Calculated properties

When Ni5Se8 [F-43m] is calculated with HSE06 hybrid DFT, the theoretical electronic band gap is 0.00 eV.
When CuNaF4 [Cmc2_1] is calculated with r2SCAN meta-GGA, the c-axis hole mass m_h,c is 3.8 mₑ and the hole effective mass along b is 48 mₑ.
When Pt2Ni5Co [I4/mmm] is calculated with r2SCAN meta-GGA, the 400–700 nm absorption cross section per volume of a sphere in water in the small-particle limit is 14 μm²/μm³ and the 700–1350 nm absorption cross section per volume of a sphere in water in the small-particle limit is 3.0 μm²/μm³.
We ran r2SCAN meta-GGA on Sr3MgSi2O8 (tristrontium magnesium disilicate) [P-3m1] and found that its conduction-band effective mass parallel to the ab plane is 0.41 mₑ and its electron mass parallel to the c-axis is 0.48 mₑ.
We ran r2SCAN+rVV10 on Sr2GeSe4 [P2_1/m] and found that its electron effective mass along a direction 3° from [001] is 0.46 mₑ, its electron effective mass along the b axis is 0.57 mₑ and its effective mass of electrons at an angle of 3° to the normal of the (100) plane is 3.0 mₑ.
When Pt3Ni [Imm2] is calculated with r2SCAN meta-GGA, the ħω_p is 6.03 eV, the v_F,rms is 4.69 ×10⁵ m/s, the ρ_0λ product is 7.38 ×10⁻¹⁶ Ω m², the lowest free-carrier plasma energy is 5.04 eV, the maximum plasma frequency is 7.10 eV and the ρλ along the most favorable axis is 5.37 ×10⁻¹⁶ Ω m².
We ran r2SCAN meta-GGA on Al2Ga9Mg [P4/mmm] (remark: elastically unstable) and found that its elastic stiffness constant C11 is 63.4 GPa, its elastic stiffness constant C12 is 66.7 GPa, its elastic stiffness constant C13 is 54.5 GPa, its elastic stiffness constant C33 is 74.5 GPa, its elastic stiffness constant C44 is 12.4 GPa and its elastic stiffness constant C66 is 10.0 GPa.
We ran r2SCAN meta-GGA on FeNi9In2 [P4/mmm] and found that its Fe local moment is 3.19 μ_B.
We ran r2SCAN meta-GGA on TmGdRb2O4 [P-3m1] (remark: 4f levels left out) and found that its convex hull distance ΔE_hull is 7 meV per atom, its density is 6.86 g/cm^3 and its net magnetic moment excluding Tm 4f moments is 0.00 μB per formula unit.
We ran r2SCAN meta-GGA on Ga2Pd4Y3 [C2/m] and found that its nearest-neighbour bond length d(Pd–Ga) is 2.50 Å and its nearest-neighbour bond length d(Y–Pd) is 2.92 Å.
We ran r2SCAN+rVV10 on TlCaCl3 (thallium calcium chloride) [Cmcm] and found that its m_e* is 0.98 mₑ.
When MnVTa2 [P4/mmm] is calculated with r2SCAN meta-GGA, the average Bader charge of Ta is 0.22 e, the average Bader charge of V is 0.29 e and the average Bader charge of Mn is -0.74 e.
When Zn2SrGeSi [I4mm] is calculated with r2SCAN meta-GGA, the ε_1 at 633 nm is 10 and the imaginary part of the relative permittivity at 633 nm is 24.
When Pd5YCaGe2 [P4/mmm] is calculated with r2SCAN meta-GGA, the number of electrons in occupied 4d states per Y atom is 1.8, the occupied Y 4d band center relative to the Fermi level is -2.80 eV, the number of electrons in occupied 4d states per Pd atom is 9.4, the occupied Pd 4d band center relative to the Fermi level is -3.01 eV, the number of electrons in occupied 4s states per Ge atom is 1.3 and the occupied Ge 4s band center relative to the Fermi level is -9.50 eV.
We ran r2SCAN meta-GGA on Pd4Zn3In [R-3m] and found that its mean Pd Bader volume is 17.3 Å³, its mean Zn Bader volume is 11.6 Å³ and its mean In Bader volume is 15.1 Å³.
We ran r2SCAN meta-GGA on Pt3PdBa2As4 [P-4m2] and found that its reflection dip wavelength λ_dip is 480 nm and its reflectivity at the dip is 29 %.